| compound | space group | case | method | remark | result |
|---|---|---|---|---|---|
| self-localized holes in the peroxide configuration (q = +2) in an amorphous In-Ga-O network with 2 In to every 1 Ga | - | localized within a few Å of an O site at the valence band maximum, originally coordinated by one Ga (1.88 Å) and two In (2.09, 2.55 Å) | DFT (r2SCAN) | a learned potential made the glass; not checked against measurements, and a related check on crystals missed; a single hole may be bound too weakly; one site in one model | effective correlation energy U -0.34 eV |
| non-crystalline Ga-Zn oxide of metal composition Ga:Zn = 5:1 | - | O atom (bonded to 3 Ga at 1.80 to 1.97 Å), undefected host, quenched structure no. 1 | DFT (r2SCAN) | such values missed their lab check; a learned potential made the glass | ¹⁷O quadrupolar coupling constant C_Q 3.22 MHz; quadrupole asymmetry parameter η 0.67 |
| dissociation of adsorbed CH3C(N)NC(CH2)CHO into adsorbed CH3C(N)NC(CH2)CO and H on Cu(111) | - | - | optB88-vdW//rev-vdW-DF2 | the same calculation in rev-vdW-DF2 missed its lab check | forward activation barrier from the adsorbed reactant 1.10 eV |
| Si(111), with one H on each top Si atom | - | band of the bend of SiH bonded to three Si (18 modes per cell), 1.2 nm² cell | rev-vdW-DF2 | - | intensity-weighted ⟨ν̃_harm⟩ 598 cm^-1 |
| the gas-phase dissociation Ni(CO)3(PH3) → Ni(CO)2(PH3) + CO | - | - | B2GP-PLYP-D3(BJ)//ωB97X-D3(BJ) | not checked against measurements | ΔE_diss(0 K) 1.73 eV |
| gas-phase electron-impact dissociative ionization IrO(OH) + e⁻ → OH⁺ + IrO + 2e⁻ | - | - | CCSD(T)//ωB97X-D3(BJ) | not checked against measurements; some of this molecule's thresholds have a large triples correction; a ground state's spin is unsure | thermochemical reaction threshold ΔE(0 K) 17.71 eV |
| BP | F-43m | antiphase boundary on (112), mean of two inequivalent boundaries, repeated every 30 Å | TASK on r²SCAN geometries | not checked against measurements | calculated narrowing of the energy gap Eg 0.555 eV; valence band maximum relative to that of the perfect crystal 0.201 eV; conduction band minimum relative to that of the pristine bulk -0.354 eV |
| wurtzite GaN | - | As incorporated on the N sublattice, charge +1, spin 1/2, about C1 symmetry, nucleus: Ga with 3 N at 1.90 to 1.91 Å and 1 As at 2.36 Å, 2.36 Å from the atom with the most spin | DD-PBE0 on HSE06 geometries | - | nuclear quadrupole coupling constant (NQCC) of gallium-69 47.3 MHz; integrated spin magnetization in the atom's Voronoi volume 0.070 electrons |
| polar orthorhombic (Pca21) Hf0.5Zr0.5O2 with Y on 6.25% of the cation sites and compensating vacancies on 1.56% of the O sites | - | (111) film at +1% biaxial strain, one quasi-random Hf15Zr15Y2O63 cell, single domain, axis 1 the long one and 3 along the polarization as counted from fluorite | DFT (r2SCAN) | not checked against measurements | piezoelectric stress coefficient e33 -1.15 C/m²; piezoelectric stress coefficient e31 -1.92 C/m²; piezoelectric stress coefficient e32 -1.62 C/m²; piezoelectric stress coefficient e15 -0.31 C/m²; piezoelectric stress coefficient e24 0.65 C/m² |
| H2O + In(OH)2(OInF(OH)(H2O))(H2O) = InF(OH)2(H2O) + In(OH)3(H2O) (aqueous, left to right) | - | in pure water, 1 M undissociated molecules, continuum solvation only | DLPNO-CCSD(T)/CBS//B3LYP-D4 plus ωB97M-V/SMD solvation | checked against only a few measurements | G(products) − G(reactants) at 25 °C 33.3 kJ/mol |
| GaN (P63mc) with Se on 1.39% of the N sites (6.1×10²⁰ cm⁻³) | - | periodic array of neutral dopants, at the undoped r2SCAN lattice, no spin-orbit coupling | LAK on r²SCAN geometries | the same calculation in HSE06 missed its lab check | calculated band-gap change ΔEg for jellium electron doping of the pure host to the same carrier concentration -0.010 eV; absorption-edge blueshift for the pristine host with as many added electrons and a uniform compensating background 1.041 eV; electron optical effective mass (undoped host, same electron concentration, jellium background) 0.373 m_e; intraband plasma frequency of the pure host at equal electron doping with a homogeneous neutralizing background 1.50 eV |
| short-circuited Co(0001)/Hf0.5Zr0.5O2(111)/Co(0001) capacitor with a polar Pca2_1 film | - | 6 cation planes thick, ordered alloy, hcp Co strained to fit the film, abrupt single-domain model, polarization counted from cubic fluorite, at the interface that the polarization points toward | r²SCAN+rVV10 | not checked against measurements | area-normalised count of contacts from film oxygen to electrode cobalt 11.0 per nm²; shortest O(film)–Co(electrode) distance 2.01 Å; average O(film)–Co(electrode) contact distance 2.08 Å; area-normalised count of contacts from film hafnium to electrode cobalt 13.3 per nm²; shortest Hf(film)–Co(electrode) distance 2.84 Å; average Hf(film)–Co(electrode) contact distance 3.09 Å |
| a 3-atom Mo cluster on bare InP(110) | - | lowest form found, including any reaction with the surface | r²SCAN+rVV10 | may include a change of the surface itself; an atom lies within the surface; it reacts with the surface, and a lower structure may well be missing | shortest Mo-Mo distance in the cluster 2.76 Å; nearest-neighbor distance to a surface P atom 2.26 Å; sum of the Bader charges of the cluster atoms 2.15 e; Hirshfeld-partitioned net spin moment on the supported cluster 0.0 μB; cluster–substrate binding energy excluding the relaxation of the detached cluster (positive = bound) 10.50 eV |
| C | Fd-3m | tensile loading in the [110] direction, uniaxial stress state | DFT (r2SCAN) | - | [001] lateral strain at a longitudinal tensile strain of 15% -1.4 %; [001] lateral strain at a longitudinal tensile strain of 17.5% -1.6 % |
| Rh vacancy on Rh-terminated Pnma Rh2Si(100) | - | ideal surface with the energetically preferred termination | DFT (r2SCAN) | not checked against measurements; a lower form of the defect may exist | effective formation energy for the stoichiometric composition of the bulk at 300 °C, relative to that bulk 0.27 eV |
| amorphous In-Ga-Zn-O (In:Ga:Zn = 1:3:2) | - | O atom (bonded to 2 Ga and 1 Zn; 2.63 Å from the defect) at an O vacancy holding one H (charge -1; as H on metal; the missing O was bonded to 1 In, 1 Ga and 1 Zn; nearest metals Zn at 1.5 Å, Ga at 1.6 Å, In at 2.4 Å, Ga at 3.1 Å and Zn at 3.3 Å) | DFT (r2SCAN) | not checked against measurements; a learned potential made the glass; the structure isn't a minimum in HSE06; metals trap two of the electrons, and in HSE06 such forms are almost never as stable as charge +1; without the cell's charged background, about 0.2 eV higher per unit of positive charge; with the core hole its sign may differ | initial-state contribution to the O 1s binding energy shift from the average over O atoms in the defect-free film -0.47 eV; ΔEB(O 1s, initial state) with respect to the same site in the defect-free cell -0.20 eV |
| clean Mo(110) surface | - | tricarbonyl(cycloheptatriene)molybdenum adsorbed on a full inhibitor layer of (dimethylamino)trimethylsilane (bound by SiMe3(NMe2) → SiC5H14N* + ½ H2; 2.0 per nm²), cell footprint 1.54 nm², gas pressure set to 10 Pa | transition-state theory on optB88-vdW//r²SCAN+rVV10 | not checked against measurements; it binds more strongly between the inhibitors; with estimated vibrations | log10 of the equilibrium fractional coverage by the intact molecule at 250 °C, ignoring reactions -7.8 |
| α-Al2O3(0001) (hydroxylated, 15.3 μ-OH/nm²) | - | ordered monolayer of the aminosilane C8H21NSi (O-H* + R-SiMe2(NMe2) → O-SiMe2R* + HNMe2, R = butyl), surface density 3.41 molecules per nm², 2 in each cell | rev-vdW-DF2 | this kind of calculation missed its lab check; such changes were mostly too negative | ΔΦ (vacuum level shift, no band bending) 0.42 eV |
| dehydrated a-SiO2 (strained, exposed Si sites, 1.4 free OH nm⁻²) | - | C atom (in C4H10O3P; bonded to 2 H, C and P) of reacted BuPO3H2 (split into C4H10O3P (on Si) and H (on O)), coverage 0.69 × 10¹⁴ cm⁻² | r²SCAN ΔSCF on r²SCAN+rVV10 geometries | not checked against measurements; one small patch, and a learned potential made the glass; the surface is metastable, as it has a lower form; other products may be lower | core-level C 1s binding-energy shift (relative to C bonded to 2 H, C and P in gaseous BuPO3H2) 0.25 eV; initial-state part of the C 1s shift (relative to C bonded to 2 H, C and P in gaseous BuPO3H2) 0.83 eV; final-state (screening) part of the C 1s shift (relative to C bonded to 2 H, C and P in gaseous BuPO3H2) -0.58 eV |
| non-crystalline In-Ga oxide of metal composition In:Ga = 1:5 | - | Ga atom (with a share of the trapped electrons; neighbours O at 1.84, 1.89 and 2.03 Å; nearest metal Ga at 2.57 Å; 1.54 Å from the defect) at an O vacancy (charge 0; the missing O was bonded to 3 Ga; nearest metals Ga at 1.4 Å, Ga at 1.5 Å, Ga at 2.3 Å, Ga at 2.7 Å and Ga at 3.4 Å) | DFT (r2SCAN) | such values missed their lab check; a learned potential made the glass; includes a lasting rearrangement of the glass | ⁷¹Ga quadrupole coupling C_Q (eQV_zz/h) -26.6 MHz; quadrupole asymmetry parameter η 0.87 |
| 4H-SiC | - | Cl–F defect pair (Cl_C–F_i), most favourable atomic arrangement for each defect charge | DD-r²SCAN | not checked against measurements | relaxation volume in charge state 0 19.9 Å3; slope of the defect formation energy versus biaxial strain in the (001) plane (tensile positive) for charge state 0 -526 meV/%; dE_f/dε for uniaxial stress ∥ [100] (ε > 0 in tension, q = 0, min. over orientations) -247 meV/%; strain derivative of the defect formation energy for uniaxial stress along [100] (tensile strain positive), charge state 0, maximum over defect orientations -171 meV/% |
| gas-phase abstraction MoO2(acac)2 + H → MoO2(CH3C(O)CHC(CH2)O)(acac) + H2 | - | acac: acetylacetonate | r²SCAN-D4//ωB97X-D3(BJ) | the same calculation in ωB97M-V missed its lab check on transition metals' reaction enthalpies | enthalpy change of the reaction at 298 K -61.0 kJ/mol |
| the C40 TaSi2(0001) / 6.7 F atoms per nm² / C40 TaSi2(0001) junction | - | listed from the bottom up, close-packed rows parallel | PBEsol + Landauer transport | the same calculation in r2SCAN missed its lab check on sharp joins of pure metals; an idealized interface | areal resistance 5.23 fΩ m²; mean electron reflection probability 64.7 %; specific Landauer conductance (per unit area) 0.1237 ×10¹⁵ S/m² |
| SiH3(NiPr2) adsorbed on hydroxylated monoclinic HfO2(-111), with 2.3 terminal OH and 2.3 bridging OH per nm² | - | coverage 0.76 per nm², intact | r²SCAN+rVV10 | not checked against measurements | adsorption energy, negative when adsorption is favourable -1.08 eV |